DFT results

crystal, space group, system, theory, remark, result
gaseous MoCl3Br2, -, name: dibromotrichloromolybdenum, B2GP-PLYP-D3(BJ)//ωB97X-D3(BJ), not checked against measurements, IP_vert 8.64 eV; E(neutral) − E(anion) with both at the neutral equilibrium geometry 3.45 eV; electron affinity E(optimized neutral) − E(optimized anion) 3.97 eV; vertical detachment energy of the anion 4.02 eV
(101) face of alpha-cristobalite SiO2 carrying 4.9 hydroxyls per square nanometre as single silanols, -, "Al atom (in C4H10Al; bonded to 2 C, and to 2 O of the surface) of the adsorbed product of the step O-H* + AlEt3 → O-AlEt2* + C2H6, adsorbate coverage of 0.61 per nm²", PBEsol ΔSCF on r2SCAN+rVV10 geometries, not checked against measurements; the product may have lower forms, Al 2p3/2 core-level shift relative to Al bonded to 3 C in gas-phase AlEt3 -0.34 eV
"HfO2 + 9.38 at.% Ce (cation basis), orthorhombic Pbca, antipolar", -, "zero stress, one Hf29Ce3O64 special quasirandom structure (SQS)", r2SCAN+rVV10, not checked against measurements, relative energy with respect to the ferroelectric Pca2_1 phase -13.2 meV per formula unit
Pt on W's site in amorphous W2N, -, mean over sites, PBEsol on r2SCAN geometries, not checked against measurements; a learned potential made the glass; some hops end in hardly any well; some hops differ from the host atom's; sites were chosen for an easy hop of the host's atom, vacancy-hop activation energy relative to W self-diffusion (migration barrier difference minus binding energy) -0.59 eV
"4H-polytype SiC, (000-1) surface with bilayer steps, remaining dangling bonds terminated by H", -, "reaction SiH3CH3(g) → SiH2CH3* + H* (dissociative adsorption) at two neighbouring atoms of a step's edge (bare Si and bare Si), 2.62 nm² supercell", r2SCAN+rVV10, its electronic state is in doubt, "d(Si–Si) at the TS (bond formed) 3.18 Å; TS distance between the H and Si atoms that become bonded 2.32 Å; R(Si-H) in the transition-state geometry, bond broken 1.54 Å; lower bound on the imaginary vibrational wavenumber of the transition state 138 cm-1"
amorphous InGaZnO4, -, "In atom (neighbours O at 2.11, 2.15, 2.17, 2.19 and 2.24 Å; nearest metal Zn at 3.13 Å; 2.07 Å from the defect) with the most spin in its sphere at an O vacancy (charge +1; the missing O was bonded to 3 In and 1 Ga; nearest metals In at 2.1 Å, In at 2.3 Å, Ga at 2.3 Å, In at 2.5 Å and Ga at 3.4 Å)", r2SCAN, not checked against measurements; a learned potential made the glass; it may ionize in a larger cell; this method's Ga and In couplings were 30 to 70% too small in two measured radicals; the isotropic part lacks core polarization; this form is never the stable one in HSE06, isotropic part of the ¹¹⁵In hyperfine tensor 1335 MHz; ¹¹⁵In A-tensor principal value (smallest by absolute value) 1313 MHz; ¹¹⁵In HFCC (intermediate-magnitude principal component) 1314 MHz; ¹¹⁵In hyperfine coupling tensor principal component (largest in magnitude) 1377 MHz
diamond (carbon), -, "Be on a lattice site, ground-state configuration in each charge state", HSE06, -, isotropic elastic dipole in charge state -2 with the Fermi level at the VBM (positive for lattice expansion) 11.8 eV
"(La, Ta)-codoped t-ZrO2 (P42/nmc) with dopants on 6.25% and 6.25% of cation sites, respectively", -, "lattice-matched to the polar phase's (001) plane under 0% biaxial strain, own minimum-energy orientation, cation disorder from a single Zr28La2Ta2O64 SQS", LDA, the same calculation in r2SCAN+rVV10 missed its lab check, "average low-frequency dielectric constant at constant strain 47.5; clamped out-of-plane static dielectric constant with the c axis lying in the film plane 66.8; ε_min^S (static, smallest principal value) 22.2; intermediate principal value of the clamped static dielectric tensor 52.6; largest eigenvalue of the static dielectric tensor at fixed strain 67.8"
step with initial state cyclo[C(C(C)(CH3))CHCHC(CH2)CHCH]* and final state cyclo[C(C(C)(CH3))CHCC(CH2)CHCH]* + H* on Ru (0001), -, -, RPBE//rev-vdW-DF2, -, reaction barrier measured from the adsorbed reactant 1.01 eV
copper, #225, "pair of nitrogen interstitials, 108-site cell, d(N–N) = 3.71 Å, 1 host neighbor in common, CN(N–Cu) = 6 for each", RPBE on rescaled r2SCAN geometries, not checked against measurements, pair binding energy (positive when binding is favorable) 0.139 eV
"hydroxylated monoclinic HfO2(-111), with 2.3 terminal OH and 2.3 bridging OH per nm²", -, "Hf atom (in C7H11HfN; bonded to N and 5 C, and to 4 O of the surface) of the adsorbed product of the step O-H* + O-Hf(C5H5)(NMe2)2* → (O)2Hf(C5H5)(NMe2)* + HNMe2 (earlier: HfCp(NMe2)3 binds at O-H and loses NMe2 as HNMe2), coverage 0.76 per nm²", r2SCAN ΔSCF on r2SCAN+rVV10 geometries, "its lab check passed, but had no case like this; the product may have lower forms; less sure for a transition metal in a compound", Hf 4f7/2 BE shift from the substrate signal -0.49 eV; initial-state contribution to the Hf 4f7/2 core-level shift relative to the substrate peak -0.45 eV; final-state relaxation term in BE(Hf 4f7/2) − BE(substrate Hf 4f7/2) -0.04 eV
surface reaction NH3_ads + Br_ads → NH2_ads + HBr_ads on Si-terminated TaSi2(10-12), -, -, RPBE//rev-vdW-DF2, -, activation energy E_a (reference: reactants adsorbed separately) 1.32 eV